DFT (r2SCAN) run on YSi2NbO8 (space group I-4m2) finished: theoretical largest energy gap near the Fermi level = 2.972 eV, theoretical highest occupied to lowest unoccupied eigenvalue gap = 2.972 eV
DFT-PBEsol run on PtIn2 (space group Fm-3m), (110) surface, 9.0 Å film finished: average nearest-neighbor distance = 2.718 Å, slab thickness between the outermost nuclei = 6.787 Å, separation of the closest pair of atoms = 2.693 Å
DFT (LDA) run on TiSnSe4 (space group P2/m), isolated sheet, 1 layer thick finished: formation energy = -0.62 eV atom⁻¹
DFT (r2SCAN) run on Cs2AgAlCl6 (space group Fm-3m), V_Ag^× defect, supercell size: 40 atoms finished: net spin magnetic moment per cell = 0.999 Bohr magnetons, largest local magnetic moment (spin contribution) = 0.145 Bohr magnetons
PET-MAD-S 1.6 (machine-learned potential) run on WGeSi (space group Cmmm) finished: Hill-averaged shear modulus GH = 153.4 GPa, VRH-averaged elastic modulus E = 362.6 GPa, Poisson's ratio (Hill) = 0.182, vL (polycrystal) = 5.965 km s⁻¹, isotropic aggregate VS = 3.719 km s⁻¹, elastic-constant Debye temperature TD = 503.8 K
rev-vdW-DF2 run on CrGaS2Br2 (space group Pmm2), isolated sheet, 2-layer stack finished: magnetic moment = 0.50 μB per atom
DFT-PBEsol run on CaCdPb (space group P-62m) finished: average volume per atom = 27.0 Å³/atom
DFT (LDA) run on SnSi3 (space group P-6m2), V_Sn^× defect, 32-site supercell, μ_Si at the Si-rich limit finished: E_f = 2.18 eV
DFT-PBEsol run on YSc2In2N5 (space group C2/m), (100) surface, 18.7 Å film finished: work function φ = 5.06 eV
DFT-PBE run on InAl3AsPSb2 (space group Pmm2), Al_In^× defect, supercell size: 32 atoms finished: theoretical largest energy gap near the Fermi level = 0.483 eV, theoretical highest occupied to lowest unoccupied eigenvalue gap = 0.483 eV
HSE03 run on Na2MoO4 (space group Fd-3m), Nb_Mo defect, sublattice concentration 1/4 finished: theoretical largest energy gap near the Fermi level = 4.660 eV, theoretical highest occupied to lowest unoccupied eigenvalue gap = 0.281 eV, net spin magnetic moment per cell = 1 Bohr magnetons, largest local magnetic moment (spin contribution) = 0.237 Bohr magnetons; vs observed: undoped Na2MoO4 (Fd-3m): optical gap 4.57 eV (absorption edge from [F(R)hv]^2 plot, UV-Vis diffuse reflectance)
DFT-PBEsol run on Nb5Te4 (space group I4/m), (001) slab, 3.6 Å slab finished: work function φ = 4.11 eV